According to r2SCAN, Pd5Cu2In (I4/mmm, tetragonal) has a ΔEf of -0.25 eV/atom.
At the r2SCAN level, La4PdGa (C2/c, monoclinic) shows a stiffness coefficient c11 of 66.0 GPa, a stiffness coefficient c12 of 21.4 GPa, a stiffness coefficient c13 of 20.4 GPa, a stiffness coefficient c22 of 52.1 GPa, a stiffness coefficient c23 of 24.7 GPa and a stiffness coefficient c33 of 58.2 GPa.